formula  space group  system  method  result
HfZr3O8  Amm2, No. 38  ε_[001] = -1.5%, uniaxial  PBE  longest Hf–neighbour distance in the first coordination sphere 2.073 angstrom; mean transverse strain ε_trans 0.149 %
FeCoPdRh  Pmmm, No. 47  -  PET-OMat-S (machine-learned potential)  lowest ω_opt(Γ) (< 0 if imaginary) 117.0 cm⁻¹